MACE-MPA-0 (machine-learned potential) predicts that tetragonal Fe₂CoNiPd₄P₄ (I-42m) (shear strain of +2.25% between the [100] and [001] directions) has an E_strain of 1.063 meV atom⁻¹ and a shear stress of 1.188 GPa.
SevenNet-l3i5 (machine-learned potential) predicts that cubic MgTiCuZn (F-43m) (+3% (110) biaxial strain, out-of-plane dimension fixed) has an E_strain of 16.24 meV atom⁻¹ and an average in-plane stress (σ_xx + σ_yy)/2 (tensile > 0) of 5.138 GPa.
PET-OMat-S (machine-learned potential) gives InGaZnO4 (R3m) (+2% biaxial strain in the (0001) plane, other dimensions held) an E_strain of 9.929 meV atom⁻¹ and an average in-plane stress (σ_xx + σ_yy)/2 (tensile > 0) of 6.228 GPa.
PBEsol predicts that monoclinic ScInW₂N₆ (Pm) (biaxially strained by -1% in the (100) plane) has an E_strain of 1.838 meV atom⁻¹ and an average in-plane stress (σ_xx + σ_yy)/2 (tensile > 0) of -2.074 GPa.
GFN1-xTB (tight binding) gives trigonal SnSi₃ (P3m1) (-2% [0001] uniaxial strain) an E_strain of 3.961 meV atom⁻¹ and a longitudinal stress in uniaxial tension (+) or compression (−) of -2.674 GPa.
PET-MAD-S 1.6 (machine-learned potential) gives tetragonal MgZn₂O₃ (I4/mmm) (biaxially strained by -1.6% in the (001) plane) an E_strain of 4.573 meV atom⁻¹ and an average in-plane stress (σ_xx + σ_yy)/2 (tensile > 0) of -4.974 GPa.
r²SCAN gives cubic Na₃TeF (Pm-3m) (+3.6% [111] uniaxial strain, lateral dimensions fixed) an E_strain of 4.893 meV atom⁻¹ and a longitudinal stress in uniaxial tension (+) or compression (−) of 2.064 GPa.
PET-OMAD-S (machine-learned potential) gives rhombohedral rhenium diboride (R-3m) (+1.6% (10-10) biaxial strain, out-of-plane dimension fixed) an E_strain of 10.27 meV atom⁻¹ and an average in-plane stress (σ_xx + σ_yy)/2 (tensile > 0) of 11.35 GPa.